CCSD(T)//PBE0-D3(BJ) predicts that the gas-phase reaction Ti(NMe2)4 + HF → TiF(NMe2)3 + HNMe2 (remark: not checked against measurements; the reactants first form a complex; the barrier from the reactants' complex may be much higher) has an apparent enthalpy barrier of the single step at 298 K, relative to infinitely separated reactants of -36.3 kJ mol⁻¹.
ωB97M(2)//PBE0-D3(BJ) gives the gas-phase reaction WCp2H2 + NH3 → WCpH2(NH2) + CpH (remark: not checked against measurements; the saddle lies below the separated products; the barrier from the reactants' complex may be much higher) an apparent enthalpy barrier of the single step at 298 K, relative to infinitely separated reactants of 197.7 kJ mol⁻¹.
optB88-vdW//PBE0-D3(BJ) gives the gas-phase reaction Pt(CH2CHCH2)2 → Pt + CH2CHCH2CH2CHCH2 (remark: the same calculation in ωB97M-V missed its lab check on main-group barriers; the saddle lies below the separated products; the products need a change of spin) an enthalpy barrier at 298 K for one step of 190.5 kJ mol⁻¹.
PBE0-D3(BJ) predicts that the gas-phase reaction SnMe3(NEt2) → SnHMe3 + EtN=CHMe (remark: not checked against measurements) has a one-step enthalpic barrier at 298 K of 235.1 kJ mol⁻¹ and a molar entropy of activation for one step at 298 K and 1 bar of -8 J/(mol K).
ωB97M(2)//PBE0-D3(BJ) gives the gas-phase reaction Hf(NEt2)4 + HF → HfF(NEt2)3 + HNEt2 (remark: not checked against measurements; the reactants first form a complex; the barrier from the reactants' complex may be much higher) an apparent enthalpy barrier of the single step at 298 K, relative to infinitely separated reactants of -39.3 kJ mol⁻¹.
ωB97M-V//PBE0-D3(BJ) predicts that the gas-phase reaction Si3H8 + H2O → SiH(SiH3)2(OH) + H2 (remark: not checked against measurements; the barrier from the reactants' complex may be much higher) has an apparent enthalpy barrier of the single step at 298 K, relative to infinitely separated reactants of 147.0 kJ mol⁻¹, a Gibbs free energy of activation at 298 K and 1 bar (one step, relative to separated reactants) of 189 kJ mol⁻¹, a Gibbs free energy of activation at 500 K and 1 bar (one step, relative to separated reactants) of 219 kJ mol⁻¹ and a Gibbs free energy of activation at 700 K and 1 bar (one step, relative to separated reactants) of 248 kJ mol⁻¹.
ωB97M(2)//PBE0-D3(BJ) gives the gas-phase reaction Al(CH2CHCH2)(CH3)2 → Al(CH2CHCH)(CH3) + CH4 (remark: the same calculation in ωB97M-V missed its lab check on main-group barriers) an enthalpy barrier at 298 K for one step of 209.0 kJ mol⁻¹.
ωB97M-V//PBE0-D3(BJ) gives the gas-phase reaction WO2I2 + SiH4 → WO2HI + SiH3I (remark: not checked against measurements) an apparent enthalpy barrier of the single step at 298 K, relative to infinitely separated reactants of 111.1 kJ mol⁻¹, a Gibbs free energy of activation at 298 K and 1 bar (one step, relative to separated reactants) of 152 kJ mol⁻¹, a Gibbs free energy of activation at 500 K and 1 bar (one step, relative to separated reactants) of 182 kJ mol⁻¹ and a Gibbs free energy of activation at 700 K and 1 bar (one step, relative to separated reactants) of 212 kJ mol⁻¹.
r2SCAN-D4//ωB97M-V gives the gas-phase reaction SbBr3 + NH3 → SbBr2(NH2) + HBr (remark: not checked against measurements; the saddle lies below the separated products; the barrier from the reactants' complex may be much higher) an apparent enthalpy barrier of the single step at 298 K, relative to infinitely separated reactants of 45.1 kJ mol⁻¹.
PBE0-D3(BJ)//ωB97X-D3(BJ) gives the gas-phase abstraction BBr3 + SiH3 → BBr2 + SiH3Br (remark: the same calculation in ωB97M-V missed its lab check on activation energies; the saddle lies below the separated products) an activation enthalpy at 298 K relative to the separated reactants on the doublet surface of 14.7 kJ mol⁻¹.
PBE0-D3(BJ) gives the gas-phase reaction AlEt3 → AlHEt2 + C2H4 (remark: the same calculation in ωB97M-V missed its lab check; the saddle lies below the separated products) a one-step enthalpic barrier at 298 K of 117.5 kJ mol⁻¹ and a molar entropy of activation for one step at 298 K and 1 bar of -20 J/(mol K).
r2SCAN+rVV10//PBE0-D3(BJ) gives the gas-phase reaction Nb((CH3)3CN)(N(CH3)2)3 → Nb((CH3)3CN)(CH3NCH2)(N(CH3)2) + HN(CH3)2 (remark: the same calculation in ωB97M-V missed its lab check on main-group barriers; the saddle lies below the separated products) an enthalpy barrier at 298 K for one step of 135.0 kJ mol⁻¹.
ωB97M(2)//PBE0-D3(BJ) gives the gas-phase reaction Zr(OEt)4 + H2O → Zr(OH)(OEt)3 + EtOH (remark: not checked against measurements; the saddle lies below the separated products; the reactants first form a complex; the barrier from the reactants' complex may be much higher) an apparent enthalpy barrier of the single step at 298 K, relative to infinitely separated reactants of -8.7 kJ mol⁻¹.
r2SCAN-D4//ωB97X-D3(BJ) gives the gas-phase protolysis Ru(EtCp)(dmpd) + CH3OH → Ru(CH3O)(dmpd) + EtCpH (EtCpH: 1-ethylcyclopentadiene, dmpd: 2,4-dimethylpentadienyl) (remark: the same calculation in ωB97M-V missed its lab check on activation energies; the saddle lies below the separated products) an activation enthalpy ΔH‡ at 298 K for the singlet pathway from isolated reactants of 122.4 kJ mol⁻¹.
r2SCAN-D4//ωB97X-D3(BJ) predicts that the homogeneous gas-phase protolytic reaction between ZrF<sub>4</sub> and HCOOH producing Zr(HCOO)F<sub>3</sub> and HF (remark: the same calculation in ωB97M-V missed its lab check on activation energies; the saddle lies below the separated products) has an activation enthalpy ΔH‡ at 298 K for the singlet pathway from isolated reactants of -17.5 kJ mol⁻¹.
ωB97M(2)//PBE0-D3(BJ) predicts that the gas-phase reaction Al(Me-amd)I2 → Al(CH3)I2 + CH3NCNCH3 (Me-amd: N,N'-dimethylacetamidinate) (remark: the same calculation in ωB97M-V missed its lab check on main-group barriers; the saddle lies below the separated products; a bond opens before this saddle, over an unknown barrier) has an enthalpy barrier at 298 K for one step of 258.9 kJ mol⁻¹.
PBE0-D3(BJ)//ωB97X-D3(BJ) predicts that the gas-phase protolysis AlH(CH3)2 + HI → AlH(CH3)I + CH4 (remark: the same calculation in ωB97M-V missed its lab check on activation energies) has an activation enthalpy ΔH‡ at 298 K for the singlet pathway from isolated reactants of -11.5 kJ mol⁻¹.
CCSD(T)//ωB97X-D3(BJ) gives the gas-phase abstraction AlF3 + CH3 → AlF2 + CH3F (remark: the same calculation in ωB97M-V missed its lab check on activation energies) an activation enthalpy at 298 K relative to the separated reactants on the doublet surface of 214.3 kJ mol⁻¹.
ωB97M-V//ωB97X-D3(BJ) predicts that the gas-phase reaction Hf(CH3O)3Cp + cyclo[OSiH2OSiH2OSiH2] → Hf(OSiH2OSiH2OSiH2(cyclo[CHCHCHCHCH]))(CH3O)3 (second reactant: a molecular model of a siloxane ring of three Si; surface modeled: silica) (remark: not checked against measurements) has an activation enthalpy ΔH‡ at 298 K for the singlet pathway from isolated reactants of 122.9 kJ mol⁻¹.
r2SCAN-D4//PBE0-D3(BJ) predicts that the gas-phase reaction SiH3(NHiPr) → SiH2 + iPrNH2 (remark: not checked against measurements; the saddle lies below the separated products) has a one-step enthalpic barrier at 298 K of 266.0 kJ mol⁻¹.
ωB97M-V//ωB97X-D3(BJ) predicts that the gas-phase oxidative addition Ir(EtCp) + H2O → IrH(EtCp)(OH) (remark: this method missed its lab check on activation energies; strong spin-orbit coupling is left out) has an activation enthalpy at 298 K relative to the separated reactants on the triplet surface of -30.3 kJ mol⁻¹.
r2SCAN-D4//PBE0-D3(BJ) predicts that the gas-phase reaction SrEt2 → SrHEt + C2H4 (remark: not checked against measurements; the saddle lies below the separated products) has a one-step enthalpic barrier at 298 K of 71.0 kJ mol⁻¹.
PBE0-D3(BJ) predicts that the gas-phase reaction V(OtBu)4 + H2O → V(OH)(OtBu)3 + tBuOH (remark: not checked against measurements; the barrier from the reactants' complex may be much higher) has an apparent enthalpy barrier of the single step at 298 K, relative to infinitely separated reactants of 40.6 kJ mol⁻¹ and an activation entropy ΔS‡ at 298 K and 1 bar, elementary step, referenced to the isolated reactants of -170 J/(mol K).
PBE0-D3(BJ) predicts that the gas-phase reaction Sn(NEt2)4 → SnH(NEt2)3 + EtN=CHMe (remark: not checked against measurements) has a one-step enthalpic barrier at 298 K of 204.9 kJ mol⁻¹ and a molar entropy of activation for one step at 298 K and 1 bar of -2 J/(mol K).